compound & symmetry & case & theory & remark & result \\
\hline
WSiGe & P3212 & +0.75% uniaxial strain along [0001] & MACE-MPA-0 (machine-learned potential) & - & energy relative to the unstrained cell 0.673 meV/atom; uniaxial stress, positive in tension 2.032 GPa \\
Li2In3Sn2Pb & Pmmm, #47 & +0.75% equibiaxial strain in (001) & PET-MAD-S 1.6 (machine-learned potential) & - & energy relative to the unstrained cell 0.521 meV/atom; mean in-plane stress, positive in tension 0.454 GPa \\
W2MoO9 & Cmmm & -1.5% biaxial strain in the (001) plane & PET-OMat-S (machine-learned potential) & - & energy relative to the unstrained cell 9.621 meV/atom; mean in-plane stress, positive in tension -6.818 GPa \\
TiSnSe4 & - & nanosheet, biaxially strained in plane by +1.2% & PET-OMat-S (machine-learned potential) & - & energy relative to the unstrained cell 2.404 meV/atom; mean in-plane stress, positive in tension 0.769 N/m \\
InGa3O6 & Cm, #8 & -3% strain along the [100] axis, no transverse cell relaxation & PET-OMat-S+D3(BJ) (machine-learned potential) & - & energy relative to the unstrained cell 6.672 meV/atom; uniaxial stress, positive in tension -6.173 GPa \\
wurtzite CdSe & P63mc & -1.5% uniaxial strain along [0001] & LAK & - & energy relative to the unstrained cell 1.038 meV/atom; uniaxial stress, positive in tension -0.820 GPa \\
SiGe & P-3m1, #164 & +0.8% equibiaxial strain in (11-20) & GGA-PBE & - & energy relative to the unstrained cell 1.443 meV/atom; mean in-plane stress, positive in tension 1.336 GPa \\
Co3Pd & Imm2 & -3.6% biaxial strain in the (010) plane & PET-OMat-S (machine-learned potential) & - & energy relative to the unstrained cell 34.68 meV/atom; mean in-plane stress, positive in tension -11.88 GPa \\
InGaAlP3 & P3m1, #156 & +2.25% biaxial strain in (11-20), no Poisson relaxation & GFN1-xTB (tight binding) & - & energy relative to the unstrained cell 11.59 meV/atom; mean in-plane stress, positive in tension 3.402 GPa \\
InGa3Al2N6 & P3m1, #156 & -1% equibiaxial strain in (11-20) & PET-MAD-S 1.6 (machine-learned potential) & - & energy relative to the unstrained cell 2.696 meV/atom; mean in-plane stress, positive in tension -3.701 GPa \\
Sc2GaAlO6 & Cm, #8 & uniaxial strain ∥ [100]: -0.75% & SevenNet-0 (machine-learned potential) & - & energy relative to the unstrained cell 0.272 meV/atom; uniaxial stress, positive in tension -1.027 GPa \\
In2AlAsSb2 & P3m1, #156 & +1% equibiaxial strain in (0001) & LDA & - & energy relative to the unstrained cell 2.051 meV/atom; mean in-plane stress, positive in tension 1.082 GPa \\
Na4BrCl3 & Pm-3m, #221 & +4.5% biaxial strain in (001), no Poisson relaxation & PET-MAD-S 1.6 (machine-learned potential) & - & energy relative to the unstrained cell 16.48 meV/atom; mean in-plane stress, positive in tension 2.218 GPa \\
La4BiSb3 & Pm-3m, #221 & uniaxial strain ∥ [001]: -0.75% & SevenNet-0 (machine-learned potential) & - & energy relative to the unstrained cell 0.651 meV/atom; uniaxial stress, positive in tension -0.790 GPa \\
Ti3C2Ge & P63/mmc, #194 & -2.4% equibiaxial strain in (0001) & PET-OMAD-S (machine-learned potential) & - & energy relative to the unstrained cell 16.80 meV/atom; mean in-plane stress, positive in tension -9.689 GPa \\
MnFeNi & I4mm, #107 & uniaxial strain ∥ [001]: +0.75% & PET-OMat-S (machine-learned potential) & not the ground state & energy relative to the unstrained cell 0.214 meV/atom; uniaxial stress, positive in tension 0.931 GPa \\
ScGaAl2P4 & P4/mmm & +1% biaxial strain in the (001) plane & GFN1-xTB (tight binding) & - & energy relative to the unstrained cell 1.974 meV/atom; mean in-plane stress, positive in tension 1.808 GPa \\
Sn2S3Se & - & nanosheet, uniaxially strained by +6% along a shortest lattice vector, transverse dimensions unchanged & LDA & - & energy relative to the unstrained cell 28.75 meV/atom; uniaxial stress, positive in tension 3.653 N/m \\
SrTiO3 & Amm2 & +0.8% uniaxial strain along [100] & rigid-ion Morse (force field) & doubtful & energy relative to the unstrained cell 0.410 meV/atom; uniaxial stress, positive in tension 1.318 GPa \\
In2Ga3AlAs6 & Cm, #8 & uniaxial strain ∥ [100]: +2% & GGA-PBEsol & - & energy relative to the unstrained cell 3.162 meV/atom; uniaxial stress, positive in tension 2.113 GPa \\
Ti2Si3C5 & P3m1 & -0.5% uniaxial strain along [0001] & r²SCAN & doubtful: it includes the strain energy of another functional's geometry & energy relative to the unstrained cell 0.697 meV/atom \\
Sn4GeS3Te2 & R3m, #160 & +0.5% equibiaxial strain in (0001) & PET-OMAD-S (machine-learned potential) & - & energy relative to the unstrained cell 0.203 meV/atom; mean in-plane stress, positive in tension 0.244 GPa \\
SnGe4SSe4 & C2/m, #12 & +1% equibiaxial strain in (001) & GGA-PBEsol & - & energy relative to the unstrained cell 1.695 meV/atom; mean in-plane stress, positive in tension 1.306 GPa \\
InSbTe3 & R3m & +1% uniaxial strain along [11-20] & PBE+D3(BJ) & - & energy relative to the unstrained cell 0.419 meV/atom; uniaxial stress, positive in tension 0.440 GPa \\
Si4CGe3 & Amm2, #38 & uniaxial strain ∥ [010]: -0.8% & PET-OMat-S (machine-learned potential) & - & energy relative to the unstrained cell 0.605 meV/atom; uniaxial stress, positive in tension -1.338 GPa \\
defect chalcopyrite CdIn2Se4 & I-4 & +3.6% biaxial strain in the (100) plane, other dimensions held & PET-OMAD-S (machine-learned potential) & - & energy relative to the unstrained cell 13.10 meV/atom; mean in-plane stress, positive in tension 1.904 GPa \\
Ga4Al3P7 & R3m, #160 & +2% biaxial strain in (0001), no Poisson relaxation & GGA-PBE & - & energy relative to the unstrained cell 9.615 meV/atom; mean in-plane stress, positive in tension 3.689 GPa \\
In5AlP6 & P-4m2, #115 & uniaxial strain ∥ [001]: +1.2% & MACE-MPA-0 (machine-learned potential) & - & energy relative to the unstrained cell 0.625 meV/atom; uniaxial stress, positive in tension 0.664 GPa \\
HfZrTiN3 & P3m1, #156 & uniaxial strain ∥ [0001]: +1% & SevenNet-l3i5 (machine-learned potential) & - & energy relative to the unstrained cell 0.974 meV/atom; uniaxial stress, positive in tension 2.791 GPa \\
Sc3Ga2N5 & I4/mmm, #139 & +2.4% equibiaxial strain in (001) & GGA-PBE & - & energy relative to the unstrained cell 12.05 meV/atom; mean in-plane stress, positive in tension 6.926 GPa \\
Ga8P7Sb & Cm, #8 & uniaxial strain ∥ [010]: +1.5% & PET-OMat-S (machine-learned potential) & - & energy relative to the unstrained cell 1.685 meV/atom; uniaxial stress, positive in tension 1.613 GPa \\
HfVN2 & P4/mmm, #123 & uniaxial strain ∥ [100]: -1.2% & MACE-MPA-0 (machine-learned potential) & not the ground state & energy relative to the unstrained cell 1.475 meV/atom; uniaxial stress, positive in tension -3.765 GPa \\